First-principles data

[GGA-PBEsol] CsTi4Mo6In4 [P4/mmm]: net magnetic moment = 0.00 μB/atom
[r²SCAN] Ta2WB2C2 [No. 187]: net magnetic moment = 0.00 μB/atom
[r²SCAN] D019 Fe3Ga [P63/mmc]: mean surface energy of the equilibrium shape = 1.91 J/m², share of the equilibrium shape on its main form of face = 36 %, flatness of the equilibrium shape = 1, elongation of the equilibrium shape = 1.11, sphericity of the equilibrium shape = 0.95, formation energy of a 5 nm particle = 0.095 eV per atom
[DD-RSH-CAM, as a correction to r²SCAN] Cs3TlPb4O6 (100) surface [No. 11] (remark: about 1.0 eV less on a face of like energy): ionisation energy by DD-RSH-CAM at the most stable face = 5.38 eV, electron affinity by DD-RSH-CAM = 1.14 eV
[r²SCAN+rVV10] GeS2 [No. 154]: calculated band gap = 2.65 eV; vs experiment: GeS2 (phase not stated): band gap 3.4 eV
[r²SCAN+rVV10] PaOI3 [No. 12]: bulk modulus = 19 GPa
[r²SCAN] TiO2 [No. 60]: formation energy = -3.31 eV/atom; vs experiment: TiO2 (phase not stated): formation enthalpy -939.7 kJ/mol (298.15 K)
[r²SCAN] TlGdSe2 [P63/mmc]: density = 7.25 g/cm³, energy above competing phases = -45 meV/atom, cohesive energy = 4.37 eV/atom; vs experiment: TlGdSe2 (monoclinic): density 7.13 g/cm³ (X-ray)